Computed values

Mn3Al4Cr2O12 (I41/amd) | r²SCAN+U | magnetic moment: 0.00 μ_B/atom
Sr2YTaO6 (I4/m) | GGA-PBE | magnetic moment: 0.00 μ_B/atom
Co3Te2Se2 (C2/m) | r²SCAN+rVV10 | magnetic moment: 0.00 μ_B/atom
KCdP (P-6m2) | HSEsol | magnetic moment: 0.00 μ_B/atom
NiGa (P6/mmm) | r²SCAN | magnetic moment: 0.00 μ_B/atom
Li2BeO2 (Iba2) | HSE06 | magnetic moment: 0.00 μ_B/atom
ordered Mg0.5Zn0.5Po (P-4m2) | r²SCAN | magnetic moment: 0.00 μ_B/atom
BaSi3 (I4/mmm) | r²SCAN | magnetic moment: 0.00 μ_B/atom
RbPd2F5 (Imma) | r²SCAN+rVV10 | magnetic moment: 0.00 μ_B/atom
RhO(OH) (Pmn21) | r²SCAN+U | magnetic moment: 0.00 μ_B/atom
LaSeBr (P21/c) | r²SCAN+rVV10 | magnetic moment: 0.00 μ_B/atom
K4CrS4 (P-421c) | GGA-PBE | magnetic moment: 0.00 μ_B/atom
CsTi2Cl7 (P2/c) | r²SCAN | magnetic moment: 0.00 μ_B/atom
Li2CaCo2N2 (Cmmm) | r²SCAN | magnetic moment: 0.00 μ_B/atom
Li4SnS4 (C2/c) | GGA-PBEsol | magnetic moment: 0.00 μ_B/atom
TlLuO2 (P63/mmc) | GGA-PBE | magnetic moment: 0.00 μ_B/atom